DFT results

the reactant complex of the gas-phase ligand exchange CuI + SiH2Cl2 → CuH + SiHCl2I, singlet
functional: ωB97X-D3(BJ)
Cu-I distance (bond that the reaction breaks): 2.37 Å
Cu-I Mayer bond order (bond that the reaction breaks): 1.03
Si-H distance (bond that the reaction breaks): 1.47 Å
Si-H Mayer bond order (bond that the reaction breaks): 0.95
Cu-H distance (bond that the reaction forms): 3.03 Å
Cu-H Mayer bond order (bond that the reaction forms): 0.00